Simulation summary

- TaNbN2 (Pmm2): DFT-PBE average DOS within approximately ±0.4 eV of the Fermi level 0.087 states/eV per atom
- Ge3 Si1 Sn2 (P3m1), gallium atom occupying a tin lattice site (Ga_Sn) (site 2 of 2), 1/8 substitution: optB88-vdW average DOS within approximately ±0.4 eV of the Fermi level 0.138 states/eV per atom
- Si4 Ti3 W1 (Pmm2): DFT-PBE average DOS within approximately ±0.4 eV of the Fermi level 0.575 states/eV per atom
- Hg1 N2 Si1 (R3m), neutral mercury vacancy defect (Vac_Hg), 28-atom host supercell: TPSS (remark: doubtful) average DOS within approximately ±0.4 eV of the Fermi level 0.260 states/eV per atom
- Ge1 S1 Se1, 2D sheet: DFT-PBE average DOS within approximately ±0.4 eV of the Fermi level 0.181 states/eV per atom
- Al2 Ni1 (P-3m1), cadmium atom occupying an aluminum lattice site (Cd_Al), 25% Cd substitution: DFT-PBEsol average DOS within approximately ±0.4 eV of the Fermi level 0.482 states/eV per atom
- ordered Hf0.5Zr0.5SeTe (P-3m1): r²SCAN+rVV10 (remark: doubtful) average DOS within approximately ±0.4 eV of the Fermi level 0.216 states/eV per atom
- As1 Hf1 Ni4 P1 (Cmmm): DFT-PBEsol average DOS within approximately ±0.4 eV of the Fermi level 0.678 states/eV per atom, alloy formation enthalpy from the P42/mnm parent compounds HfNi4As2 and HfNi4P2 4.803 meV/atom
- dicobalt boride (I4/mcm), palladium atom occupying a cobalt lattice site (Pd_Co), 25% Pd substitution: DFT-PBE average DOS within approximately ±0.4 eV of the Fermi level 1.056 states/eV per atom, spin polarization ratio near the Fermi energy -55.91 %, M_tot per cell 3.326 Bohr magnetons, maximum local spin moment 1.117 Bohr magnetons
- Ti2AlN (P63/mmc), B substituting for N, 1 in 8: DFT-PBEsol average DOS within approximately ±0.4 eV of the Fermi level 0.435 states/eV per atom
- C4 Hf1 Ta3 (R-3m), neutral hafnium vacancy defect (Vac_Hf), 32-atom host supercell: optB88-vdW average DOS within approximately ±0.4 eV of the Fermi level 0.286 states/eV per atom
- WP (P-6m2), S substituting for P, 25% S: DFT-r2SCAN average DOS within approximately ±0.4 eV of the Fermi level 0.353 states/eV per atom
- Al4 As1 N3 (Amm2): TPSS average DOS within approximately ±0.4 eV of the Fermi level 0.102 states/eV per atom
- Ti2CN (R-3m), neutral N vacancy, 28-atom cell: vdW-DF2 average DOS within approximately ±0.4 eV of the Fermi level 0.303 states/eV per atom
- Nb1 S4 Se2 Sn2 (P3m1): DFT-r2SCAN average DOS within approximately ±0.4 eV of the Fermi level 0.232 states/eV per atom
- AlB2-type NbB2 (P6/mmm), neutral B vacancy, 24-atom cell: DFT-PBE average DOS within approximately ±0.4 eV of the Fermi level 0.272 states/eV per atom
- Ag1 Au1 Ca2 Sb4 (P-4m2), neutral calcium-on-antimony antisite defect (Ca_Sb) (site 1 of 3), 32-atom host supercell: DFT-PBEsol average DOS within approximately ±0.4 eV of the Fermi level 0.465 states/eV per atom
- C3 Ge5 Si4 (Cm): DFT-PBE average DOS within approximately ±0.4 eV of the Fermi level 0.103 states/eV per atom
- wilkmanite (trinickel tetraselenide), chlorine atom occupying a selenium lattice site (Cl_Se) (4-fold site), 1/16 substitution: DFT-r2SCAN average DOS within approximately ±0.4 eV of the Fermi level 0.618 states/eV per atom
- C1 N6 Si1 Zr8 (C2/m): DFT-PBEsol average DOS within approximately ±0.4 eV of the Fermi level 0.323 states/eV per atom
- IrWO5 (Amm2), Mo substituting for W, 1 in 4: DFT-r2SCAN average DOS within approximately ±0.4 eV of the Fermi level 0.266 states/eV per atom
- CuIn2O4 (I41/amd), Ge substituting for In, 1 in 8: DFT-r2SCAN average DOS within approximately ±0.4 eV of the Fermi level 0.307 states/eV per atom, spin polarization ratio near the Fermi energy -97.52 %, M_tot per cell 3 Bohr magnetons, maximum local spin moment 0.554 Bohr magnetons
- C16 Zr2Fe, neutral hydrogen at an interstitial site (H_i), 24-atom host supercell: r²SCAN+SOC average DOS within approximately ±0.4 eV of the Fermi level 0.954 states/eV per atom
- Co7 Ge6 Sc4 (Im-3m), silicon atom occupying a germanium lattice site (Si_Ge), 8.33% Si substitution: DFT (LDA) average DOS within approximately ±0.4 eV of the Fermi level 0.587 states/eV per atom
- Al13Os4 (C2/m), Sn substituting for Al (site 1 of 7), 7.69% Sn: DFT-PBEsol average DOS within approximately ±0.4 eV of the Fermi level 0.200 states/eV per atom
- Nb1 Se2 Te2 W1 (P3m1): DFT-PBE (remark: doubtful: the average over energy may be far from the value at the Fermi level itself, and can even change the other way) average DOS within approximately ±0.4 eV of the Fermi level 0.453 states/eV per atom
- ordered BeGeAs1.5P0.5 (Pm): optB88-vdW average DOS within approximately ±0.4 eV of the Fermi level 0.058 states/eV per atom
- face-centered cubic copper: DFT-PBE average DOS within approximately ±0.4 eV of the Fermi level 0.326 states/eV per atom
- SnSi3CGe3 (R3m): optB88-vdW average DOS within approximately ±0.4 eV of the Fermi level 0.053 states/eV per atom
- Ta6CN5 (Amm2): RPBE average DOS within approximately ±0.4 eV of the Fermi level 0.129 states/eV per atom
- Co6NiRuSi16 (Fm-3m): DFT-PBEsol average DOS within approximately ±0.4 eV of the Fermi level 0.331 states/eV per atom, alloy formation enthalpy from the Pm-3m parent compounds Co3NiSi8 and Co3RuSi8 1.252 meV/atom
- ordered ZrW0.5Mo0.5S4 (P3m1), neutral sulfur vacancy defect (Vac_S) (site 4 of 8), 36-atom host supercell: DFT (LDA) (remark: doubtful: the average over energy may be far from the value at the Fermi level itself, and can even change the other way) average DOS within approximately ±0.4 eV of the Fermi level 0.207 states/eV per atom